Calculated properties

initially bare amorphous InGaZnO4, after replacing 0.9 O per nm² by 2 Cl each, 1.16 nm² cell by RPBE//r2SCAN+rVV10 (remark: one patch of a glass that a learned potential made) => change in the vacuum level from the unmodified surface, with potentials aligned deep in the slab 0.22 eV
a rearranged form of bare β-Ga2O3(010), after replacing 7.3 O per nm² by S, 1.37 nm² cell by rev-vdW-DF2//r2SCAN+rVV10 (remark: a rebuilt layer, which a real surface needn't reach) => change in the vacuum level from the unmodified surface, with potentials aligned deep in the slab -0.70 eV
bromine-modified amorphous HfO2 in which 0.8 out of 6.7 OH per nm² have been substituted by Br, 1.20 nm² cell by HSE06//r2SCAN+rVV10 (remark: one patch of a glass that a learned potential made) => change in the vacuum level from the unmodified surface, with potentials aligned deep in the slab 0.73 eV
Si(110):H with one H on every top-layer Si atom, plus 1.6 adsorbed H per nm², 1.25 nm² cell by HSE06//r2SCAN+rVV10 (remark: a rebuilt layer, which a real surface needn't reach; r2SCAN+rVV10 missed its lab check on level shifts) => change in the vacuum level from the unmodified surface, with potentials aligned deep in the slab 0.06 eV
initially bare Si0.5Ge0.5(100), with buckled dimers (p(2×2)), after adsorbing 4.9 HCl per nm², 1.23 nm² cell by rev-vdW-DF2//r2SCAN+rVV10 (remark: a rebuilt layer, which a real surface needn't reach; one random arrangement of the alloy; r2SCAN+rVV10 missed its lab check on level shifts) => change in the vacuum level from the unmodified surface, with potentials aligned deep in the slab 0.39 eV
AlN(10-10), with one OH on each top Al and one H on each top N, after replacing 1.1 OH per nm² by Cl, 0.93 nm² cell by r2SCAN+rVV10 (remark: the starting surface has a lower form) => change in the vacuum level from the unmodified surface, with potentials aligned deep in the slab 0.34 eV
initially bare β-Si3N4(10-10), after adsorbing 4.5 HCl per nm², 1.32 nm² cell by r2SCAN+rVV10 (remark: a rebuilt layer, which a real surface needn't reach) => change in the vacuum level from the unmodified surface, with potentials aligned deep in the slab -0.55 eV
4H-SiC(0001), with one OH on each top Si atom, after replacing 6.1 OH per nm² by F, 0.98 nm² cell by r2SCAN+rVV10 (remark: on the hexagonally stacked one of this polytype's two terraces; the starting surface has a lower form; this method missed its lab check on level shifts) => change in the vacuum level from the unmodified surface, with potentials aligned deep in the slab 0.87 eV
monolayer MoS2 with 0.7 S atoms per nm² each replaced by 2 O, 1.40 nm² cell by r2SCAN+rVV10 => change in the vacuum level from the unmodified surface, with potentials aligned deep in the slab 0.35 eV
O-adsorbed diamond(100) (θ = 7.9 O/nm², clean starting surface: 2×1, symmetric dimers), 1.01 nm² cell by RPBE//r2SCAN+rVV10 (remark: a rebuilt layer, which a real surface needn't reach; r2SCAN+rVV10 missed its lab check on level shifts; r2SCAN+rVV10's magnetism here may be an artefact) => change in the vacuum level from the unmodified surface, with potentials aligned deep in the slab 1.13 eV
5.8 HF/nm² adsorbed on fluorinated α-Al2O3(0001) with an initial bridging-F coverage of 15.3 nm⁻², 1.37 nm² cell by RPBE//r2SCAN+rVV10 (remark: a rebuilt layer, which a real surface needn't reach) => change in the vacuum level from the unmodified surface, with potentials aligned deep in the slab 0.20 eV
initially bare InP(110), after adsorbing 0.7 HF per nm², 1.47 nm² cell by rev-vdW-DF2//r2SCAN+rVV10 (remark: r2SCAN+rVV10 missed its lab check on level shifts) => change in the vacuum level from the unmodified surface, with potentials aligned deep in the slab 0.26 eV
hydroxylated (-111)-oriented monoclinic ZrO2 with 4.5 bridging OH nm⁻², plus 0.8 adsorbed HF nm⁻², 1.33 nm² cell by HSE06//r2SCAN+rVV10 (remark: a rebuilt layer, which a real surface needn't reach) => change in the vacuum level from the unmodified surface, with potentials aligned deep in the slab 0.12 eV
Br-substituted hydroxylated hexagonal La2O3(0001) (rearranged OH termination, 2.5 OH replaced per nm²), 1.20 nm² cell by RPBE//r2SCAN+rVV10 (remark: a rebuilt layer, which a real surface needn't reach) => change in the vacuum level from the unmodified surface, with potentials aligned deep in the slab 1.41 eV
clean (110) surface of rutile-phase SnO2 following HCl adsorption to a coverage of 0.8 molecules/nm², 1.29 nm² cell by HSE06//r2SCAN+rVV10 (remark: sensitive to the slab's thickness) => change in the vacuum level from the unmodified surface, with potentials aligned deep in the slab -0.01 eV
HBr/wz-ZnO(10-10) adsorption system (4.5 molecules nm⁻², initially bare surface), 1.34 nm² cell by rev-vdW-DF2//r2SCAN+rVV10 => change in the vacuum level from the unmodified surface, with potentials aligned deep in the slab 0.89 eV
F-substituted rutile TiO2(110) (initially bare, 2.6 O/nm² replaced, 2 F per O), 1.15 nm² cell by rev-vdW-DF2//r2SCAN+rVV10 (remark: sensitive to the slab's thickness) => change in the vacuum level from the unmodified surface, with potentials aligned deep in the slab 0.85 eV
hydroxylated bixbyite In2O3(111), with 3.4 bridging OH per nm², after adsorbing 1.1 HCl per nm², 1.78 nm² cell by RPBE//r2SCAN+rVV10 (remark: a rebuilt layer, which a real surface needn't reach) => change in the vacuum level from the unmodified surface, with potentials aligned deep in the slab 0.68 eV
OH-terminated α-cristobalite SiO2(101) (4.9 single Si-OH per nm²) after uptake of 0.6 HF per nm², 1.63 nm² cell by RPBE//r2SCAN+rVV10 => change in the vacuum level from the unmodified surface, with potentials aligned deep in the slab 0.15 eV
MgO(111) pre-hydroxylated to 13.1 bridging OH/nm², with 13.1 OH/nm² subsequently displaced by Cl, 0.92 nm² cell by HSE06//r2SCAN+rVV10 (remark: a rebuilt layer, which a real surface needn't reach) => change in the vacuum level from the unmodified surface, with potentials aligned deep in the slab 3.91 eV
Cl adsorbed on clean GaAs(110), coverage 5.9 nm⁻², 1.35 nm² cell by RPBE//r2SCAN+rVV10 (remark: a rebuilt layer, which a real surface needn't reach; r2SCAN+rVV10 missed its lab check on level shifts) => change in the vacuum level from the unmodified surface, with potentials aligned deep in the slab 1.36 eV
Ge(100)-p(2×2) + 0.8 O/nm², adsorbed on the bare buckled-dimer surface, 1.28 nm² cell by rev-vdW-DF2//r2SCAN+rVV10 (remark: a rebuilt layer, which a real surface needn't reach; r2SCAN+rVV10 missed its lab check on level shifts) => change in the vacuum level from the unmodified surface, with potentials aligned deep in the slab 0.05 eV